* tetragonal Cs1 F1 Hg1 (P4/nmm, tetragonal): DFT-LDA theoretical band gap 1.0 eV
* orthorhombic Hf1 Se2 (Pbca, orthorhombic): HSE06 hybrid DFT theoretical band gap 1.6 eV [experimental value: Hf1 Se2 (P-3m1): band gap 1.13 eV (n-type)]